DFT results

Calculations on a copper-on-aluminum substitution in α-alumina (q = +1, S = 1/2, approximately C1 symmetry) with PBEsol on HSE06 geometries yield a net spin on all the Al atoms of 0.01 electrons, a net spin on all the Cu atoms of 0.41 electrons and a net spin on all the O atoms of 0.59 electrons.

With DD-PBE0 on HSE06 geometries, we obtain for aluminum on the nitrogen site in w-aluminum nitride (charge state +1, total spin 3/2, approximate point group C3v) a net spin on all the Al atoms of 2.17 electrons and a net spin on all the N atoms of 0.83 electrons.

With DD-PBE0 on HSE06 geometries, we obtain for an aluminum-on-silicon substitution neighboring a boron-on-silicon substitution in α-quartz silica in P3₂21 (q = -1, S = 1/2, approximately C1 symmetry) (remark: HSE06, which gave the structure, may spread the hole too far) a net spin on all the Al atoms of 0.00 electrons, a net spin on all the B atoms of -0.01 electrons, a net spin on all the O atoms of 1.02 electrons and a net spin on all the Si atoms of 0.00 electrons.

With r²SCAN on HSE06 geometries, we obtain for Al on Zr's site next to a vacancy of O in HfZrO4 in Pc (polar orthorhombic phase, Hf and Zr in alternate (001) planes, charge +2, spin 1/2, on the O site with 2 Hf and 2 Zr at a mean 2.19 Å, about C1 symmetry) a net spin on all the Al atoms of -0.01 electrons, a net spin on all the Hf atoms of -0.01 electrons, a net spin on all the O atoms of 1.03 electrons and a net spin on all the Zr atoms of -0.01 electrons.

With hybrid DFT (HSE06), we obtain for an aluminum-on-gallium substitution neighboring a gallium-site vacancy in α-gallium nitride (q = -2, S = 1/2, approximately C1 symmetry) a net spin on all the Al atoms of 0.00 electrons, a net spin on all the Ga atoms of -0.01 electrons and a net spin on all the N atoms of 1.01 electrons.

With DD-PBE0 on HSE06 geometries, we obtain for an aluminum-on-titanium substitution in rutile titanium dioxide in P4₂/mnm (q = 0, S = 1/2, approximately C1 symmetry) a net spin on all the Al atoms of -0.01 electrons, a net spin on all the O atoms of 1.06 electrons and a net spin on all the Ti atoms of -0.06 electrons.

With hybrid DFT (HSE06), we obtain for Al on Hf's site next to interstitial H in monoclinic HfO2 in P21/c (charge +1, spin 1/2, about C1 symmetry) (remark: a lower, rearranged state exists) a net spin on all the Al atoms of 0.00 electrons, a net spin on all the H atoms of 0.00 electrons, a net spin on all the Hf atoms of -0.03 electrons and a net spin on all the O atoms of 1.03 electrons.

With r²SCAN on HSE06 geometries, we obtain for an aluminum-on-tin substitution neighboring an oxygen-site vacancy in tetragonal rutile tin dioxide (spin-1/2 center with charge +2, near-Cs symmetry) a net spin on all the Al atoms of -0.01 electrons, a net spin on all the O atoms of 1.03 electrons and a net spin on all the Sn atoms of -0.02 electrons.